Simulation summary

## mercury (Hg) [P6/mmm], -0.8% uniaxial strain along [0001]
WC results
mean Fermi velocity: 10.60 10⁵ m/s